Simulation summary

tetragonal Al$_2$BiSe$_4$ in P4/nnc was studied in HSE06 with spin–orbit coupling, where its undoped conductivity over relaxation time (900 K) equals 2e-05 ×10¹⁸ per Ω m s.
Within r2SCAN+U, cubic Au$_3$Ni$_4$YO$_{12}$ in Im$\bar{3}$ is found to have a field gradient's asymmetry (Au) of 0.26, a quadrupole coupling size (Au) of 159 MHz and a highest NQR line (Au) of 80.6 MHz.
N-type conduction in 19H-carborundum was studied in r2SCAN with spin–orbit coupling, where its Seebeck coefficient at 600 K (doping 1e+18 per cm³) equals -558 μV/K, its Seebeck coefficient at 600 K (doping 1e+19 per cm³) equals -361 μV/K, its Seebeck coefficient at 600 K (doping 1e+20 per cm³) equals -177 μV/K and its Seebeck coefficient at 600 K (doping 1e+21 per cm³) equals -53 μV/K.
Within DFT (r2SCAN), tetragonal PdIrLaSi$_2$ in I$\bar{4}$m2 is found to have a field gradient Vzz (Si) of -1.93 ×10²¹ V/m².
Ca2AgOsO6 in R3 was studied in DFT (r2SCAN), where its field gradient Vzz (Os) equals 9.75 ×10²¹ V/m², its field gradient's asymmetry (Os) equals 0.00, its quadrupole coupling size (Os) equals 203 MHz and its highest NQR line (Os) equals 101 MHz.
Mg3P2 in Ia-3 (at 300 K) was studied in DFT (r2SCAN), where its median free path (heat carriers) equals 84 nm, its median speed (heat carriers) equals 3.5 km/s and its median lifetime (heat carriers) equals 20 ps.
Within r2SCAN with spin–orbit coupling, holes in TaSe3 in P21/m (remark: The undoped crystal's own electrons and holes change the coefficient by 10 μV/K or more up to 10²⁰ per cm³ at 300 K, up to 10²¹ at 600 K and up to 10²¹ at 900 K, and the second set's often at heavier doping and lower temperature too. Those values hang on the overlap, and on giving electrons and holes the same relaxation time. r2SCAN can close a real gap. HSE06 gives these bands no gap) is found to have a highest power factor over relaxation time (900 K) of 6.2 ×10¹⁰ W/(m K² s).
Within DFT (r2SCAN), Yb2ZnOsO6 in C2/m is found to have a quadrupole coupling size (Os) of 86.5 MHz and a highest NQR line (Os) of 49.3 MHz.
Within r2SCAN with HSE06 band edges, the $\mathrm{N_{O}}$ defect in monoclinic Be$_2$RbP$_3$O$_{10}$ in C2/c (8f position, fractional coordinates 0.05, 0.27, 0.65, synthesis conditions most favouring the defect) is found to have a formation energy with Fermi level in mid gap of 1.09 eV.
The 197Au Mössbauer spectrum of Ba8Au2S in C2/m was studied in DFT (r2SCAN), where its quadrupole splitting (Au) equals -0.66 mm/s, its field gradient Vzz (Au) equals -6.17 ×10²¹ V/m² and its field gradient's asymmetry (Au) equals 0.22.
Within r2SCAN+rVV10 shifted to the HSE06 gap, orthorhombic OsOBr$_2$ in Immm is found to have a refractive index at 589 nm of 3.21.
FeRh4Al5 in P4/mmm was studied in r2SCAN with spin–orbit coupling, where its orbital moments (spins along c, Fe) equals 0.017 μB and its orbital moments (spins along a, Fe) equals 0.015 μB.
Within DFT (r2SCAN), tetragonal CuAgPS$_4$ in I$\bar{4}$ is found to have a rms displacement along one axis at 0 K (Ag) of 0.054 Å, a rms displacement along one axis at 0 K (Cu) of 0.053 Å, a rms displacement along one axis at 0 K (P) of 0.049 Å and a rms displacement along one axis at 0 K (S) of 0.058 Å.
Within r2SCAN with spin–orbit coupling, tetragonal Pt$_9$NiNb$_2$ in P4/mmm is found to have an orbital moments (spins along b, Ni) of 0.066 μB and an orbital moments (spins along a, Ni) of 0.052 μB.
Within r2SCAN with spin–orbit coupling, tetragonal Fe$_2$NbHf$_3$ in P4/mmm is found to have a magnetic anisotropy constant of -0.22 MJ/m³ and a magnetic anisotropy energy of -0.072 meV per magnetic atom.
Mobile holes (h⁺) in thallium indium sulfide-III was studied in r2SCAN with spin–orbit coupling (remark: The undoped crystal's own electrons and holes change the coefficient by 10 μV/K or more up to 10¹⁸ per cm³ at 600 K and up to 10¹⁹ at 900 K, and the second set's often at heavier doping and lower temperature too. Those values hang on the gap, and on giving electrons and holes the same relaxation time. r2SCAN usually makes a gap too narrow. HSE06 gives these bands a gap of 0.82 eV), where its Seebeck coefficient at 600 K (doping 1e+21 per cm³) equals 56 μV/K.
Within r2SCAN+rVV10, hexagonal ZrTe(10$\bar{1}$1) with a rhombohedral SrSn$_2$As$_2$(0001) overlayer is found to have a work of separation of 0.73 J/m² and a contact potential of 0.08 eV.
orthorhombic AgAsS in Pnma was studied in HSE06 with spin–orbit coupling, where its undoped Seebeck coefficient (300 K) equals -78 μV/K.
tetragonal GaNi$_{12}$Mn$_3$ in P4/mmm was studied in r2SCAN with spin–orbit coupling, where its magnetic anisotropy constant equals -0.083 MJ/m³ and its magnetic anisotropy energy equals -0.0066 meV per magnetic atom.
Within DFT (r2SCAN), cubic TiSr$_6$O$_8$ in Fm$\bar{3}$m is found to have an electron polaron mass of 2.9 m_e.
Within HSE06 with spin–orbit coupling, n-type conduction in β-sodium disulphide in P6$_3$/mmc is found to have a Seebeck coefficient at 600 K (doping 1e+21 per cm³) of -46 μV/K.
Within r2SCAN+rVV10, NpI2Br in C2/m is found to have an energy above hull of 82 meV/atom.
The 193Ir Mössbauer spectrum of CeIr2Si2 in I4/mmm was studied in DFT (r2SCAN), where its field gradient's asymmetry (Ir) equals 0.02.
tetragonal Mn$_5$Ta$_4$Sc in P4/mmm was studied in r2SCAN with spin–orbit coupling, where its orbital moments (spins along c, Sc) equals 0.015 μB and its orbital moments (spins along a, Sc) equals 0.014 μB.